crystal  space group  case  functional  remark  result
In0.25Ga0.75As0.1875Sb0.8125/In0.1875Al0.8125As0.1875Sb0.8125 on GaSb(001)  -  -  HSE06 + spin-orbit coupling  -  conduction band offset of In0.1875Al0.8125As0.1875Sb0.8125 with respect to In0.25Ga0.75As0.1875Sb0.8125 0.755 eV; valence band offset of In0.25Ga0.75As0.1875Sb0.8125 with respect to In0.1875Al0.8125As0.1875Sb0.8125 0.367 eV; calculated Eg(In0.25Ga0.75As0.1875Sb0.8125) 0.335 eV; calculated Eg(In0.1875Al0.8125As0.1875Sb0.8125) 1.46 eV
C2/m Ga2O3(100) on Pnma CaSc2O4(100)  -  -  r2SCAN+rVV10  -  work of separation 1.27 J/m2; shortest film–substrate distance 1.95 Å; interface dipole Δ 1.52 eV
Tb on Cd2SeTe(001)  -  -  r²SCAN  -  interface energy -2.81 J/m2
NbIr(110) (P4/mmm)/barium zirconate (110) (Pm-3m) junction  -  -  r2SCAN+rVV10  -  shortest film–substrate distance 2.11 Å; interface dipole Δ 1.79 eV
aluminum nitride (10-10) (P63mc)/alumina(01-12) (R-3c) junction  -  -  r2SCAN+rVV10  -  work of separation 1.53 J/m2; shortest film–substrate distance 1.84 Å; interface dipole Δ 0.0891 eV
Fm-3m NbC(100) on R-3m Bi(0001)  -  -  r2SCAN+rVV10  -  work of separation 0.680 J/m2; shortest film–substrate distance 2.89 Å; contact potential difference (CPD) -0.459 eV
Pn-3m Cu2O(110) on Pm-3m SrZrO3(110)  -  -  r2SCAN+rVV10 with HSE06 band edges  -  valence band offset of Cu2O with respect to SrZrO3 2.11 eV; conduction band offset of Cu2O with respect to SrZrO3 -0.785 eV
spinel zinc cobaltite  -  partner: Pd(001)  r2SCAN+rVV10  -  r2SCAN+rVV10 work of adhesion Wad with Pd(001) 2.20 J/m2
lithium oxide (111) (Fm-3m)/nickel phosphorus trisulfide (001) (C2/m) junction  -  -  r2SCAN+rVV10  -  work of separation 0.365 J/m2; shortest film–substrate distance 2.62 Å; interface dipole Δ -0.506 eV
hafnium digermanide (001) (Cmcm)/zinc fluoride (100) (P42/mnm) junction  -  -  r2SCAN+rVV10  this method failed a lab check: work of separation  work of separation 1.13 J/m2
Zr2Te  P-62m  (11-21) surface  r²SCAN  -  surface formation energy 0.95 J/m2
V3Sn(100) (Pm-3n)/tin dioxide (100) (P42/mnm) junction  -  -  r2SCAN+rVV10  this method failed a lab check: work of separation  work of separation 3.94 J/m2
Sc3MgO  P63/mmc  -  r²SCAN  -  incompressibility 85 GPa
BeSr2Si2O7  P42/mnm, tetragonal  -  r²SCAN  -  heat of formation -3.19 eV per atom
dimolybdenum carbide (101) (Pbcn)/boron arsenide (111)A (F-43m) junction, lattice match 3  -  -  r2SCAN+rVV10  this method failed a lab check: work of separation  work of separation 3.48 J/m2
Ga2ZnGeP4 (103) surface  I-42m, tetragonal  -  r²SCAN  -  surface formation energy 0.98 J/m2